Calculated properties

LiCa₂Zn (No. 225) was studied in linear response in r2SCAN, where its electron-phonon coupling λ in r2SCAN equals 0.37. Within r²SCAN, Cr2P2O7 (C2/m) is found to have a largest atomic moment of 3.09 μB, a magnetisation of 0.00 T and a lead of parallel spins over the best other order of -10 meV per magnetic atom. Hg₃TiS₂Cl₆ (No. 164) was studied in HSE06, where its calculated least direct gap equals 3.11 eV. Within r2SCAN+U, ZnFe₃O₂(PO₄)₂ (No. 14) is found to have a density of 4.26 g/cm³ and an energy above competing phases of 6 meV/atom.